First-principles data

According to optB88-vdW//rev-vdW-DF2, MoCp(CO)2(NO) adsorbed on Mo(321) precovered with 1.8 (Cp) per nm² (1.67 nm² surface supercell) (remark: the same calculation in rev-vdW-DF2 missed its lab check on clean surfaces; an adsorbed state may be short-lived) has a binding energy to the surface (negative if bound) of -5.40 eV.
According to r2SCAN meta-GGA, an O atom (bonded to 3 Ga; 2.93 Å from the defect) at an O vacancy (charge 0; the missing O was bonded to 2 Ga and 1 Zn; nearest metals Ga at 1.6 Å, Ga at 1.8 Å, Zn at 2.5 Å, Ga at 3.0 Å and Ga at 3.3 Å) in amorphous ternary oxide containing gallium and zinc in a mole ratio of 5 to 1 (remark: not checked against measurements; a learned potential made the glass; with the core hole its sign may differ) has an O 1s binding energy shift in the initial-state approximation, relative to the O mean in the pristine film of 0.41 eV and a change in the atom's initial-state O 1s binding energy on introducing the defect of -0.25 eV.
At the PBEsol ΔSCF on r2SCAN geometries level, the Va_N-Ge_Al associate in w-aluminium nitride (charge +2, atom: Al with 3 N at 1.83 to 1.85 Å, 2.1 Å from the defect) (remark: such values missed their lab check, which had only other elements) shows a ΔEB(Al 2p) relative to the perfect crystal of 1.37 eV.
At the rev-vdW-DF2//r2SCAN+rVV10 level, the reaction O-H* + Hf(NMe2)4 → O-Hf(NMe2)3* + HNMe2 (Hf(NMe2)4 = tetrakis(dimethylamido)hafnium) at a full inhibitor layer of butyltrihydroxysilane (bound by Si(nBu)(OH)3 + H* → SiC4H11O2* + H2O; 2.8 per nm²), less one molecule per cell, on amorphous SiO2 with 4.1 OH per nm² (1.45 nm² cell) (remark: not checked against measurements; one patch of a glass that a learned potential made; the slab has a lower form) shows a final-state energy with products adsorbed, relative to reactants at infinite separation of -2.31 eV and an overall reaction energy, separated reactants to separated products of -1.66 eV.
According to r2SCAN+rVV10//rev-vdW-DF2, the reaction Al(C2H5)2(Cp)* → Al(C2H5)2* + (Cp)* on Al-terminated γ-TiAl(110) (remark: the same calculation in rev-vdW-DF2 missed its lab check; no saddle was found on the path; the slab's lower magnetic state isn't used; a reactant or product has no intact minimum; further bonds break past the saddle) has an energy barrier of the proposed pathway from the adsorbed reactant of 0.27 eV and a maximum energy along the proposed reaction path, relative to the gas-phase reactant of -1.04 eV.
According to ωB97M-V/C-PCM//B3LYP-D4, the wet-chemical step in which aqueous OH⁻ breaks the Si-F bond on post-halogen-etch silicon (modeled as the cluster SiH(SiH3)2-F) (3 added explicit waters, c(etchant) = 1 mol/L, along the associative path) (remark: this method missed its lab check; the change with temperature is unreliable; rough, as its top isn't a saddle) has a common logarithm of the transition-state theory (TST) rate per bond per second in 1 molar etchant at 80 °C of 6.1.
At the HSE06 hybrid DFT level, the Va_Si-N_C associate in 4H-carborundum (most favourable atomic arrangement for each defect charge) (remark: not checked against measurements) shows a (-1/-2) charge transition level above the VBM at -1.5% hydrostatic volume change of 2.351 eV, a (-1/-2) charge transition level above the VBM at +1.5% hydrostatic volume change of 2.307 eV, an ε(-1/-2) − E_VBM at -2% biaxial (001) strain of 2.235 eV, an ε(-1/-2) − E_VBM at +2% biaxial (001) strain of 2.219 eV, a (-1/-2) charge transition level above the VBM at -1% strain under uniaxial stress along [100], most favorable defect orientation of 2.259 eV and a (-1/-2) charge transition level above the VBM at +1% strain under uniaxial stress along [100], most favorable defect orientation of 2.285 eV.
At the harmonic transition-state theory on rev-vdW-DF2 level, RuCl2(CO)3* → RuCl2(CO)2* + CO* on Ru/Si-terminated RuSi(110) with the CsCl structure (remark: this method missed its lab check on barriers) shows a decadic logarithm of the forward rate coefficient in s⁻¹ at 200 °C of 7.1, a decadic logarithm of the forward rate coefficient in s⁻¹ at 300 °C of 8.1, a decadic logarithm of the forward rate coefficient in s⁻¹ at 400 °C of 8.8, a log10 of the reverse reaction rate per site in s⁻¹ at unit coverages and 300 °C of 1.3 and a log10 of the reactive sticking probability at 300 °C of 0.0.